{"formula": "lanthanum dititanate", "sg": "C2/m", "xc": "r²SCAN", "bulk modulus K [GPa]": 93}